a shorted capacitor of tetragonal (P4mm) BaTiO3 (001) between Pt(001) electrodes, 17 cation planes thick, ending in BaO, fcc Pt strained to fit the film, abrupt single-domain model / PBEsol with a finer k-mesh on r²SCAN+rVV10 geometries (remark: the same calculation in r2SCAN+rVV10 missed its lab check; includes any change in the interface's bonding) / change in electron Schottky barrier height on polarization reversal (P away from minus toward the electrode) -0.44 eV
*Ti(CH3)Cl → *TiCl + *CH3 on the Si-terminated (111) facet of C54-TiSi2 / optB88-vdW//rev-vdW-DF2 (remark: the same calculation in rev-vdW-DF2 missed its lab check) / forward barrier E_a,fwd, referenced to the adsorbed reactant 0.09 eV
the gas-phase dissociative ionization e⁻ + BaCl2 → BaCl⁺ + Cl + 2 e⁻ / ωB97M-V//ωB97X-D3(BJ) (remark: not checked against measurements) / thermochemical threshold at 0 K 9.96 eV
α-cristobalite SiO2(101) surface with 4.9 single silanols/nm², etch step (*O)3Si(OCH3) + HF(g) → (*O)3SiF + CH3OH(g) (HF replacing OCH3), A_cell = 1.63 nm² / HSE06-D3(BJ)//r²SCAN+rVV10 with a ωB97M-V cluster correction (remark: r2SCAN+rVV10 missed its lab check on barriers) / E(TS) − E(adsorbed reactants) 1.17 eV / relative TS energy (separated reactants = 0) 0.48 eV / backward barrier from the surface-bound products 1.35 eV
Si on Hf's site in free-standing monolayer 1T-HfS2 / HSE06 hybrid DFT (remark: such sites, shapes and spins missed their lab check) / N_↑ − N_↓ (q = +2) 0.0 Bohr magnetons / d_NN(Si–S), q = +2 2.09 angstrom / Bader (QTAIM) charge of the Si atom, q = +2 2.68 e / N_↑ − N_↓ (q = +1) 1 Bohr magnetons / d_NN(Si–S), q = +1 2.13 angstrom / Bader (QTAIM) charge of the Si atom, q = +1 2.66 e
Al3Ti(110) slab with one Ta atom substituted at the Ti site 1.3 Å below its Al-terminated surface / BEEF-vdW on rescaled rev-vdW-DF2 geometries (remark: the same calculation in rev-vdW-DF2 missed its lab check on pure metals) / Ta-for-Ti substitution energy vs. solid tantalum and titanium 0.19 eV / energy of segregation from the corresponding site 4.0 Å deep to this site (negative if favorable) -0.04 eV
adsorbed BBB on Ru(10-15) / rev-vdW-DF2 (remark: this method missed its lab check) / formation energy referenced to gas-phase BH3 and H2 -4.95 eV
the reaction Co(CO)3(NO)* → Co(CO)3* + NO* on Si-terminated CoSi2(111) / harmonic transition-state theory on rev-vdW-DF2 (remark: this method missed its lab check on barriers; the path may rise further; only an estimate, as no saddle converged) / lg(k_fwd/s⁻¹) at 200 °C 7.4 / lg(k_fwd/s⁻¹) at 300 °C 8.2 / lg(k_fwd/s⁻¹) at 400 °C 8.7 / 300 °C reverse rate constant per site at unit coverages, log10(k/s⁻¹) -2.0 / reactive sticking coefficient at 300 °C (log10) -5.5